DFT results

According to HSE06, a sheet of Zn₂PBr (bilayer, parallel stacking, Br over Zn) has a theoretical band gap of 0.95 eV. According to PBE, Ag5CuIn2 (Pmm2) has a theoretical band gap of 0.00 eV.